Compound  Space group  Case  Theory  Remark  Smallest-magnitude principal value of the ²⁷Al hyperfine tensor [MHz]  Aluminum-27 A-tensor principal value ranked second by magnitude [MHz]  Aluminum-27 A-tensor principal value with the largest magnitude [MHz]
α-Al₂O₃  #167  N replacing O, charge +2, spin 1/2, about C1 symmetry, nucleus: Al with 5 O at 1.75 to 2.08 Å and 1 N at 2.06 Å, 2.06 Å from the atom with the most spin  HSE06  the isotropic part lacks core polarization  -8.14  -13.2  -13.7
w-AlN  -  Al on the N site, charge +1, spin 3/2, about C3v symmetry, nucleus: Al with 4 N at 1.88 to 2.12 Å and 4 Al at 2.39 to 2.61 Å, 2.39 Å from the atom with the most spin  HSE06  the isotropic part lacks core polarization  0.74  0.74  18.7